{"compound": "PtRhSi", "space_group": "F-43m, cubic", "system": "Zn dopant on a Pt site, sublattice concentration 1/8", "method": "HISS", "density of states within about 0.4 eV of the Fermi level [states/eV per atom]": 0.200}
{"compound": "Ni6Si4Zr", "space_group": "P-6m2, hexagonal", "method": "DFT (LDA)", "remark": "doubtful: the average over energy may be far from the value at the Fermi level itself, and can even change the other way", "density of states within about 0.4 eV of the Fermi level [states/eV per atom]": 0.503}
{"compound": "Ag2LaY", "space_group": "Fm-3m, cubic", "method": "vdW-DF", "density of states within about 0.4 eV of the Fermi level [states/eV per atom]": 1.007}
{"compound": "CGaMo2 MAX phase", "space_group": "P63/mmc, hexagonal", "system": "Na dopant on a Mo site, sublattice concentration 1/16", "method": "HISS", "density of states within about 0.4 eV of the Fermi level [states/eV per atom]": 0.368}
{"compound": "Zr3V3C", "space_group": "Fd-3m", "system": "Bi substituting for V (site 2 of 2), 1 in 12", "method": "DFT-r2SCAN", "density of states within about 0.4 eV of the Fermi level [states/eV per atom]": 1.152}
{"compound": "Mo3Se7TaTe", "space_group": "P3m1, trigonal", "system": "Br dopant on a Te site, sublattice concentration 1/4", "method": "MS0", "remark": "doubtful: the cells may differ in a second way, such as a distortion that only some of them made, so their differences needn't come from the stated change", "density of states within about 0.4 eV of the Fermi level [states/eV per atom]": 0.254}
{"compound": "O6TiV3", "space_group": "R3m, rhombohedral", "system": "Co dopant on a vanadium site (site 1 of 3), sublattice concentration 1/9", "method": "DFT-PBEsol", "density of states within about 0.4 eV of the Fermi level [states/eV per atom]": 0.423, "spin polarisation near the Fermi level [%]": 13.50, "net spin moment of the cell [μB]": 2.985, "largest spin moment on one atom [μB]": 1.762}
{"compound": "Pb6SrY", "space_group": "Fm-3m, cubic", "method": "LAK", "density of states within about 0.4 eV of the Fermi level [states/eV per atom]": 0.415}
{"compound": "Co2Ga3Sr", "space_group": "Cmcm, orthorhombic", "method": "optB88-vdW", "density of states within about 0.4 eV of the Fermi level [states/eV per atom]": 0.732}
{"compound": "In6YZr5", "space_group": "Immm, orthorhombic", "method": "r2SCAN+D3(BJ)-ATM", "density of states within about 0.4 eV of the Fermi level [states/eV per atom]": 0.661}
{"compound": "Ge3Ir4SiTi4", "space_group": "Pm, monoclinic", "method": "DFT-PBEsol", "density of states within about 0.4 eV of the Fermi level [states/eV per atom]": 0.665, "energy of mixing from TiIrSi and TiIrGe in the Pnma structure [meV/atom]": -1.450}
{"compound": "C4MoTi2V", "space_group": "R3m, rhombohedral", "system": "Nb dopant on a Ti site (site 1 of 2), sublattice concentration 1/8", "method": "HISS", "remark": "doubtful: the cells may differ in a second way, such as a distortion that only some of them made, so their differences needn't come from the stated change", "density of states within about 0.4 eV of the Fermi level [states/eV per atom]": 0.195}